{"compound": "gas-phase reaction Ta(NtBu)Br3 → Ta(NtBu)Br2 + Br", "method": "PBE0-D3(BJ)", "Ta-L bond length in the reactant (L = leaving ligand, bound through Br) [angstrom]": 2.433, "total Wiberg-Mayer bond order to the leaving ligand": 0.99, "relaxed force constant of the cleaved bond, before cleavage [N/m]": 225, "Σq_Bader over the atoms of the leaving ligand, reactant state [e]": -0.55, "De to unrelaxed fragments [kJ mol⁻¹]": 452}